DFT results

Compound  Space group  Case  Method  Remark  Result
IGZO (InGaZnO4)  P2/m  Ta incorporated on the Ga sublattice (Ta_Ga), Ga and Zn ordered in rows, charge +2, atom: Zn with 4 O at 1.92 to 2.07 Å, 3.3 Å from the defect  r2SCAN ΔSCF  such values missed their lab check, which had only other elements  binding-energy shift of the Zn 2p photoemission peak from its position in the defect-free material 0.93 eV; Zn 2p initial-state CLS vs. defect-free bulk 0.96 eV; core-hole screening component of the zinc 2p XPS chemical shift vs. the defect-free crystal -0.03 eV
(2×2)-O_hcp/Ru(0001) at θ_O = 0.25  -  O atom (bonded to 3 Ru of the surface; one of 2 alike) of reacted RuO4 (split into O2Ru (on Ru) and 2 × O (on Ru)), adsorption density 0.99 nm⁻²  PBEsol ΔSCF on r2SCAN+rVV10 geometries  its lab check passed, but had no case like this; other products may be lower  binding energy Eb of the oxygen 1s level with respect to the Fermi energy after calibration to one experimental line 530.33 eV